At the r2SCAN ΔSCF on r2SCAN+rVV10 geometries level, a surface Mo atom (bonded to 2 O and 10 Mo, and to O of the adsorbate; 1.1 Å below the adsorbate-free surface's top heavy atom) beside reacted SiMe3(OMe) (split into C3H9Si (on O) and CH3O (on Mo)) on half-monolayer (2×1) phase of O in triply coordinated sites on Mo(110) (adsorbed at a surface density of 0.89 × 10¹⁴ per cm²) (remark: its lab check passed, but had no case like this; other products may be lower) shows a core-level Mo 3d5/2 binding energy (from the Fermi level, calibrated to one measured line) of 228.35 eV, a core-level Mo 3d5/2 binding-energy shift (relative to the substrate's own line) of 0.46 eV, an initial-state part of the Mo 3d5/2 shift (relative to the substrate's own line) of 0.61 eV and a final-state (screening) part of the Mo 3d5/2 shift (relative to the substrate's own line) of -0.15 eV.